formula	symmetry	functional	shear modulus [GPa]	Young's modulus (Y) [GPa]
NaTc₃P₂	C2/m, No. 12	r2SCAN meta-GGA	29	77
BaNd4Se6	Cmcm	r2SCAN+rVV10	29	75
Lu7Y8ScO16(O2)8	Cm	r2SCAN meta-GGA	69	182
Na₂HfTe₃	C2/m, No. 12	r2SCAN+rVV10	20	51
Li₂Pd₅Si	Cmcm, No. 63	r2SCAN meta-GGA	33	92
V₅O₉	P1, No. 1	r2SCAN+U	90	234
ReCd₇In₁₆Ge₈As₃₂	I4̄2m, No. 121	r2SCAN+rVV10	28	72
Sr₃Sn₄Bi	I4/mcm, No. 140	r2SCAN+rVV10	15	39
Lu₂MgSe₄	Fd3̄m, No. 227	r2SCAN meta-GGA	23	61
ZrS₃	P2₁/m, No. 11	r2SCAN+D4	24	60
Ba₂MgAsP	Cmc2₁, No. 36	r2SCAN meta-GGA	24	60
OsSe₂	Pnnm, No. 58	r2SCAN meta-GGA	102	251